First-principles data

r2SCAN+rVV10 gives Be2SeS (Pmn21) a mass density of 3.42 g/cm3, a ΔE vs. competing phases of 12 meV atom⁻¹ and an atomization energy per atom of 4.47 eV/atom.
DFT-r2SCAN predicts that Lu2ScO3 (Pmmn) has a mass density of 7.69 g/cm3, a ΔE vs. competing phases of 131 meV atom⁻¹, an atomization energy per atom of 6.62 eV/atom and a total DOS at the Fermi energy of 0.20 per eV per atom.
DFT-r2SCAN gives ZnGaGeN3 (P21) a mass density of 6.10 g/cm3, a ΔE vs. competing phases of 14 meV atom⁻¹ and an atomization energy per atom of 4.19 eV/atom.
DFT-PBEsol gives TaCu3 (P4/mmm) a mass density of 11.86 g/cm3, a ΔE vs. competing phases of 53 meV atom⁻¹ and a total DOS at the Fermi energy of 0.45 per eV per atom.
r2SCAN+rVV10 predicts that Mg2PtCu (Fm-3m) has a mass density of 8.42 g/cm3, a ΔE vs. competing phases of 26 meV atom⁻¹, an atomization energy per atom of 3.97 eV/atom and a total DOS at the Fermi energy of 0.30 per eV per atom.
r2SCAN+U gives AcCuO2 (R-3m) a mass density of 6.75 g/cm3 and a ΔE vs. competing phases of 9 meV atom⁻¹.
Experimentally, Sb2O3 (phase not stated) has a density of 5.7 g/cm³ (powder, relative density of pigment) and a cohesive energy of 4.14 eV per atom (heats of formation). DFT-r2SCAN predicts that antimony sesquioxide (Iba2) (no spin) has a mass density of 5.56 g/cm3 and an atomization energy per atom of 4.11 eV/atom.
DFT-r2SCAN predicts that BaWO3F2 (P21) has a mass density of 5.86 g/cm3, a ΔE vs. competing phases of 30 meV atom⁻¹ and an atomization energy per atom of 6.00 eV/atom.
DFT-r2SCAN predicts that Ti2O2N (Pmmn) has a mass density of 4.49 g/cm3, a ΔE vs. competing phases of 58 meV atom⁻¹, an atomization energy per atom of 6.68 eV/atom and a total DOS at the Fermi energy of 0.22 per eV per atom.
r2SCAN+rVV10 gives Be6Al4Si8C11N4 (Cm) a mass density of 3.08 g/cm3, a ΔE vs. competing phases of 51 meV atom⁻¹ and an atomization energy per atom of 6.07 eV/atom.
DFT-r2SCAN predicts that LaRh3O6 (C2/m) has a mass density of 6.75 g/cm3, a ΔE vs. competing phases of 19 meV atom⁻¹ and an atomization energy per atom of 5.35 eV/atom.
rev-vdW-DF2 predicts that Sn(NH3)ICl (P-1) has a mass density of 3.70 g/cm3 and a ΔE vs. competing phases of 10 meV atom⁻¹.